DFT results

Q: What does r²SCAN give for SrCuAu$_4$Sn$_2$ (R$\bar{3}$m, rhombohedral)?
A: The resistivity times mean free path along worst axis is 112 ×10⁻¹⁶ Ω m².

Q: What does r²SCAN give for Tl$_3$RuBr$_2$F$_6$ (C2/m, monoclinic)?
A: The resistivity times mean free path along worst axis is 447 ×10⁻¹⁶ Ω m².

Task: estimate the r²SCAN result for TaGa$_2$ (I4$_1$/amd, tetragonal).
Answer: resistivity times mean free path along worst axis 44.7 ×10⁻¹⁶ Ω m²

Task: estimate the r²SCAN result for SrAuSn (Pnma, orthorhombic).
Answer: resistivity times mean free path along worst axis 116 ×10⁻¹⁶ Ω m²

Q: What does r²SCAN give for Mg$_3$Rh$_4$Sb (R$\bar{3}$m, rhombohedral)?
A: The resistivity times mean free path along worst axis is 22.2 ×10⁻¹⁶ Ω m².

Q: What does r²SCAN give for HfTi$_2$Ni$_2$Pd$_2$As$_4$ (Pm, monoclinic)?
A: The resistivity times mean free path along worst axis is 260 ×10⁻¹⁶ Ω m².

Task: estimate the r²SCAN result for AgAu$_4$Zn$_5$ (P4/mmm, tetragonal).
Answer: resistivity times mean free path along worst axis 10.4 ×10⁻¹⁶ Ω m²

Q: What does r²SCAN give for Ca2Pt3Al4Si (P-4m2)?
A: The resistivity times mean free path along worst axis is 35.8 ×10⁻¹⁶ Ω m².

Task: estimate the r²SCAN result for SrAu$_4$Zn$_2$ (I4/mmm, tetragonal).
Answer: resistivity times mean free path along worst axis 17.3 ×10⁻¹⁶ Ω m²

Task: estimate the r²SCAN result for Ag2Au3Zn2 (C2/m).
Answer: resistivity times mean free path along worst axis 12.4 ×10⁻¹⁶ Ω m²

Task: estimate the r²SCAN result for TmCo4B (P6/mmm).
Answer: resistivity times mean free path along worst axis 16.6 ×10⁻¹⁶ Ω m² and spin polarisation of current 46 %

Task: estimate the r²SCAN result for LaIrGa2Al4 (P4/mmm).
Answer: resistivity times mean free path along worst axis 22.9 ×10⁻¹⁶ Ω m²

Task: estimate the r²SCAN result for Sc2Zn3Al (P63/mmc).
Answer: resistivity times mean free path along worst axis 17.9 ×10⁻¹⁶ Ω m² and spin polarisation of current 0.0 %

Q: What does r²SCAN give for CoZnGa (Pmmm, orthorhombic)?
A: The resistivity times mean free path along worst axis is 64.5 ×10⁻¹⁶ Ω m².

Task: estimate the r²SCAN result for ScNiCu$_2$ (I4/mmm, tetragonal).
Answer: resistivity times mean free path along worst axis 17.2 ×10⁻¹⁶ Ω m²

Q: What does r²SCAN give for RbCo2As2 (I4/mmm)?
A: The resistivity times mean free path along worst axis is 139 ×10⁻¹⁶ Ω m².